compound, case, functional, remark, mixing enthalpy ΔH_mix with respect to FeS and NiS in the same 2D structure [meV atom⁻¹]
FeNiS2, atomically thin sheet, r2SCAN, doubtful: it includes the strain energy of another functional's geometry, -72.47